DFT results

formula & symmetry & system & method & remark & result \\
\hline
TiCl3 adsorbed on Si-terminated C49-TiSi2(021) (axes a < c < b) & - & - & detailed balance with unit sticking on RPBE//rev-vdW-DF2 & the same calculation in rev-vdW-DF2 missed its lab check on binding energies; the surface itself rearranges & log10(kd/s⁻¹) for desorption at 200 °C 9.5; log10(kd/s⁻¹) for desorption at 300 °C 11.0; log10(kd/s⁻¹) for desorption at 400 °C 12.0 \\
α-MoO3 (010), clean surface & - & ligand transfer O* + SOCl2 → O-SOCl* + Cl*, which hands Cl to a top Mo atom (originally bonded to 6 O), surface unit cell of 1.29 nm² & transition-state theory on rev-vdW-DF2//r2SCAN+rVV10 & not checked against measurements; a lower path may exist; the slab may be too thin & log10 of the gas-surface reaction rate per open site in s⁻¹ at 1 Torr and 150 °C, gas phase as the initial state -19.0; log10 of the gas-surface reaction rate per open site in s⁻¹ at 1 Torr and 250 °C, gas phase as the initial state -15.3; log10 of the gas-surface reaction rate per open site in s⁻¹ at 1 Torr and 350 °C, gas phase as the initial state -12.7; log10 k_ads→TS (s⁻¹) at 150 °C, adsorbed state as reactant -9.5; log10 k_ads→TS (s⁻¹) at 250 °C, adsorbed state as reactant -5.5; log10 k_ads→TS (s⁻¹) at 350 °C, adsorbed state as reactant -2.8 \\
underdense amorphous InGaZnO4 of density 5.24 g/cm³ & - & O atom (bonded to 2 In and 2 Ga; to 2 In and 1 Ga without the defect; 2.80 Å from the defect) at interstitial H (charge -1; as H on metal; nearest metals Zn at 1.8 Å, In at 1.9 Å, Zn at 2.7 Å, Ga at 2.7 Å and In at 2.8 Å) & r2SCAN meta-GGA & such values missed their lab check; a learned potential made the glass; usually not the lowest form at this charge; includes a lasting rearrangement of the glass & nuclear quadrupole coupling constant C_Q of ¹⁷O 4.88 MHz; quadrupolar asymmetry parameter ηQ 0.20 \\
a free-standing (010) film of 2 cation layers cut from polar orthorhombic (Pca21) Hf0.5Zr0.5O2 & - & polar axis c, Hf and Zr in alternate planes, with 2 × (O replaced by 2 F) on each face per 27 Å² cell & PBEsol on r2SCAN+rVV10 geometries & not checked against measurements & energy of the parent bulk crystal relative to the bulk monoclinic (P21/c) phase 55.2 meV per cation \\
bare α-Al2O3 (0001) substrate & - & surface O atom (bonded to 2 Al, and to W of the adsorbate; 0.3 Å above the adsorbate-free surface's top heavy atom) beside reacted WF6 (split into F4W (on Al and O) and 2 × F (on Al)), adsorbed at an areal density of 0.73/nm² & r2SCAN ΔSCF on r2SCAN+rVV10 geometries & its lab check passed, but had no case like this; other products may be lower & O 1s XPS shift due to initial-state effects, measured from the substrate's own peak 2.43 eV \\
diamond cubic Si & Fd-3m & interstitial Y, net spin 2 μB at charge +1 and 3 μB at charge 0 & HSE06 hybrid DFT & the spin is unsure & (+/0) donor level above the valence band 0.93 eV; (+/0) donor level below the conduction band 0.21 eV \\
amorphous indium-gallium oxide (1:5 In:Ga) & - & Ga atom (neighbours O at 1.81, 1.88, 1.90 and 1.91 Å; H at 2.17 Å; nearest metal Ga at 2.90 Å; 2.17 Å from the defect) at interstitial H (charge 0; as H on metal; nearest metals Ga at 2.1 Å, Ga at 2.2 Å, Ga at 2.9 Å, Ga at 2.9 Å and In at 3.1 Å) & LAK on r2SCAN geometries & a learned potential made the glass; the structure isn't a minimum in HSE06; the isotropic part lacks core polarization; this form is never the stable one in HSE06 & isotropic average Tr(A)/3 of the ⁶⁹Ga hyperfine tensor -89.5 MHz; ⁶⁹Ga hyperfine tensor principal component with the smallest absolute value -81.7 MHz; intermediate-magnitude principal value of the ⁶⁹Ga hyperfine tensor -92.7 MHz; principal ⁶⁹Ga HFCC (largest in magnitude) -94.2 MHz \\
Ru (ruthenium metal) & P63/mmc & indium as a solute on the (0001) face, unreconstructed vicinal (01-19) surface, close-packed A-type step (square microfacet), alternating A and B steps, average terrace width 10.5 Å, one In per 8.1 Å of step length & GGA-PBEsol & not checked against measurements & E_terrace − E_step (total energies at the most stable site of each kind, positive if the step is preferred) 0.31 eV; change in step formation energy per unit length when In moves from a terrace site to a step site -39 meV/Å; log₁₀ of the step/terrace Boltzmann population ratio per site at 25 °C (lowest-energy site of each, dilute limit) 5.3; log₁₀ of the step/terrace Boltzmann population ratio per site at 200 °C (lowest-energy site of each, dilute limit) 3.3; log₁₀ of the step/terrace Boltzmann population ratio per site at 400 °C (lowest-energy site of each, dilute limit) 2.3 \\